crystal	space group	case	theory	result	experiment
cubic germanium monosulfide	Fm-3m	-	PET-MAD-S 1.6 (machine-learned potential)	shear modulus (Hill average) 36.33 GPa; Young's modulus (Hill average) 89.74 GPa; elastic constant C11 156.5 GPa; elastic constant C12 6.49 GPa; elastic constant C44 21.32 GPa; Poisson's ratio (Hill average) 0.235	-
ordered GeS₀.₃₇₅Se₀.₆₂₅	P2/m	-	DFT-PBEsol	volume 20.5 Å³/atom	-
ordered Ga₀.₇₅Al₀.₂₅N	P3m1	-	GLLB-SC	hole mass (harmonic mean over directions) 0.542 m_e	-
silver cadmium iron oxide (AgCd₂FeO₄)	P2/m	-	DFT-PBEsol	calculated band gap 0.00 eV	-
cassiterite (tin dioxide)	-	-3% [001] uniaxial strain	DFT-PBE	electron effective mass 0.19 m_e	unstrained SnO2 (P42/mnm): electron mass = 0.3 m_e (density-of-states)
intermetallic MnFeNi₂	Pmmm	biaxial ε∥ = +1.5%, (010) plane	DFT-PBEsol	lattice constant a 2.514 Å; lattice constant b 3.482 Å; lattice constant c 5.023 Å; density 8.617 g/cm³; mean distance to the nearest neighbour 2.480 Å; shortest distance from Fe to its first shell of neighbours 2.478 Å	-
NaBiTi₂O₆ (sodium bismuth titanate)	R3	at a pressure of 4 GPa	DFT (LDA)	density 6.421 g/cm³; mean distance to the nearest neighbour 1.959 Å; shortest distance from Bi to another atom 2.346 Å	Na0.5Bi0.5TiO3 (alloy, rhombohedral perovskite, R3c) at ambient pressure: density = 6.01 g/cm³ (ceramic, X-ray density, powder XRD Rietveld)
intermetallic MnFeCo₃Ni₃	R-3m	biaxial ε∥ = +0.8%, (0001) plane	DFT-PBE	magnetic moment 1.42 μB/atom	-
C₂SiTa	P6₃mc	-	DFT-PBEsol	volume 12.2 Å³/atom	-
ScAlO₃ (scandium aluminate)	R3c	-	DFT-HSE06	calculated band gap 6.61 eV	-
intermetallic BeHg₂	Amm2	-	PET-MAD-S 1.6 (machine-learned potential)	volume 21.1 Å³/atom	-
ordered InTe₀.₅Se₀.₅	-	free-standing 2D crystal, biaxial strain ε∥ = +1.5%	PET-OMat-S (machine-learned potential)	energy relative to the unstrained cell 3.134 meV/atom; mean in-plane stress, positive in tension 0.827 N/m	-